{"compound": "HfPt3 on SiGe(001)", "method": "r2SCAN with HSE06 band edges", "remark": "this method failed its lab check", "electron barrier [eV]": 0.76, "hole barrier [eV]": 0.27}
{"compound": "Pm-3m NiAl(110) on Imma NiFe2O4(100) [spinel (110)]", "method": "r2SCAN+rVV10 with HSE06 band edges", "remark": "this method failed a lab check: a barrier's change between two metals on one substrate", "electron barrier [eV]": 1.04, "hole barrier [eV]": 1.48}
{"compound": "4H-SiC channel with an amorphous Ta0.9Sr0.1O2.35 dielectric", "method": "r2SCAN with hybrid band edges", "remark": "a learned potential made the glass; this method failed a lab check: barrier for electrons", "electron barrier [eV]": 0.249}
{"compound": "NbRh on diamond(110)", "method": "r2SCAN with HSE06 band edges", "remark": "this method failed its lab check", "electron barrier [eV]": 4.19, "hole barrier [eV]": 1.11}
{"compound": "Ca(111) on PbF2(111) (fluorite structure)", "method": "r2SCAN+rVV10 with HSE06 band edges", "remark": "the interface didn't stay intact", "electron barrier [eV]": 2.42}
{"compound": "WGe2 on InP(110)", "method": "r2SCAN with HSE06 band edges", "remark": "this method failed a lab check: a barrier's change between two contacts on one III–V crystal; this method failed a lab check: a barrier's change between two nitrides or other such compounds on Si or Ge", "electron barrier [eV]": 0.22, "hole barrier [eV]": 1.12}
{"compound": "monolayer ZrS3 contacted by HfN(100)", "method": "r2SCAN+rVV10 with HSE06 band edges", "remark": "the sheet didn't stay whole; this method failed a lab check: a barrier's change between two contacts, against spectra", "electron barrier [eV]": 0.074, "hole barrier [eV]": 1.95}
{"compound": "NbB on AlGaSb2(001)", "method": "r2SCAN with HSE06 band edges", "remark": "this method failed its lab check", "electron barrier [eV]": 0.54, "hole barrier [eV]": 0.30}
{"compound": "Gd3Si5 on 6H-SiC(000-1)", "method": "r2SCAN with HSE06 band edges", "remark": "this method failed its lab check; 4f levels left out", "electron barrier [eV]": 2.12, "hole barrier [eV]": 0.79}
{"compound": "Pd(111) [Fm-3m]/BN(0001) [P63/mmc] interface", "method": "r2SCAN+rVV10 with HSE06 band edges", "remark": "this method failed a lab check: a barrier's change between two metals on one substrate", "electron barrier [eV]": 3.01, "hole barrier [eV]": 2.51}
{"compound": "Tc(10-10) [P63/mmc]/BP(110) [F-43m] interface", "method": "r2SCAN+rVV10 with HSE06 band edges", "remark": "this method failed a lab check: a barrier's change between two metals on one substrate", "electron barrier [eV]": 1.28, "hole barrier [eV]": 0.67}
{"compound": "LaIr2 on Ga2AsP(110)", "method": "r2SCAN with HSE06 band edges", "remark": "this method failed its lab check", "electron barrier [eV]": 1.01, "hole barrier [eV]": 0.80}
{"compound": "ZrCr2 on c-BN(001)", "method": "r2SCAN with HSE06 band edges", "remark": "this method failed its lab check", "electron barrier [eV]": 3.28, "hole barrier [eV]": 2.50}
{"compound": "Nb4N5 on BAs(001)", "method": "r2SCAN with HSE06 band edges", "remark": "this method failed its lab check", "electron barrier [eV]": 1.70, "hole barrier [eV]": 0.06}
{"compound": "C(0001) [P63/mmc]/CaPtF6(01-12) [R-3] interface", "method": "r2SCAN+rVV10 with HSE06 band edges", "remark": "this method failed a lab check: a barrier's change between two metals on one substrate", "electron barrier [eV]": 0.66, "hole barrier [eV]": 3.99}
{"compound": "ScIn3 on InP(100)", "method": "r2SCAN with HSE06 band edges", "remark": "this method failed its lab check", "electron barrier [eV]": -0.01, "hole barrier [eV]": 1.35}
{"compound": "ScZn12 on GaAs(110)", "method": "r2SCAN with HSE06 band edges", "remark": "this method failed its lab check", "electron barrier [eV]": 0.52, "hole barrier [eV]": 0.71}
{"compound": "Nb(110) on orthorhombic perovskite-type CaTiO3(001)", "method": "r2SCAN+rVV10 with HSE06 band edges", "electron barrier [eV]": 0.01}
{"compound": "RhPb2 on AlN(0001)", "method": "r2SCAN with HSE06 band edges", "remark": "this method failed its lab check", "electron barrier [eV]": 2.47, "hole barrier [eV]": 3.14}
{"compound": "Hf5Al3N(10-10) [P63/mcm]/Ca3WO6(010) [P21/c] interface", "method": "r2SCAN+rVV10 with HSE06 band edges", "remark": "this method failed a lab check: a barrier's change between two metals on one substrate", "electron barrier [eV]": 0.45, "hole barrier [eV]": 4.17}
{"compound": "CuZn(110) on wurtzite-type AlN(10−10)", "method": "r2SCAN+rVV10 with HSE06 band edges", "electron barrier [eV]": 3.06}
{"compound": "HfIr3(110) [Pm-3m]/La2Hf2O7(110) [Fd-3m] interface", "method": "r2SCAN+rVV10 with HSE06 band edges", "remark": "this method failed a lab check: a barrier's change between two metals on one substrate", "electron barrier [eV]": 2.22, "hole barrier [eV]": 3.68}
{"compound": "IrSn on Si(100)", "method": "r2SCAN with HSE06 band edges", "remark": "this method failed its lab check", "electron barrier [eV]": 0.62, "hole barrier [eV]": 0.50}
{"compound": "Pnma PdGe(101) on I4/mmm Ba4As2O(110)", "method": "r2SCAN+rVV10 with HSE06 band edges", "remark": "this method failed a lab check: a barrier's change between two metals on one substrate", "electron barrier [eV]": 0.77, "hole barrier [eV]": 0.37}